Computed values

PtS2 (P-3m1), sheet, 3 layers; DFT-PBE; ionization potential: 5.41 eV
WMo (Imma), (001) surface, 13.3 Å film; DFT-PBEsol; surface energy: 3.35 J/m²